Simulation summary

In2GaAl3N6 (P31m), P31m order with 33% unlike pairs by HSE (remark: doubtful: it includes the strain energy of another functional's geometry) → configurational energy relative to the ordered P31m structure containing 67% unlike pairs 13.93 meV atom⁻¹